According to r2SCAN, an In atom (with a share of the trapped electrons; neighbours O at 2.13, 2.26, 2.32, 2.33 and 2.60 Å; nearest metal In at 2.93 Å; 2.01 Å from the defect) at an O vacancy holding one H (charge -1; as H on metal; the missing O was bonded to 2 In, 1 Ga and 1 Zn; nearest metals In at 1.6 Å, In at 2.0 Å, Zn at 2.2 Å, Ga at 3.3 Å and Ga at 3.4 Å) in amorphous InGaZnO4 (remark: a learned potential made the glass; metals trap two of the electrons, and in HSE06 such forms are almost never as stable as charge +1) has a gain of s electrons in the atom's sphere (relative to the same atom without the defect) of 0.14.